DFT results

isolated Co adatom on a pseudomorphic Pd monolayer on Cu(100) / transition-state theory on RPBE (remark: not checked against measurements; the adatom is partly embedded, or the surface buckles under it; probably depends on the cell's size; the added element's arrangement is assumed; the prefactor is assumed, and may be tenfold off) / rate per path of exchange with a surface atom (25 °C) 0.19 s⁻¹ / rate per path of exchange with a surface atom (100 °C) 130 s⁻¹ / rate per path of exchange with a surface atom (250 °C) 220000 s⁻¹ / rate per path of exchange with a surface atom (400 °C) 1.5e+07 s⁻¹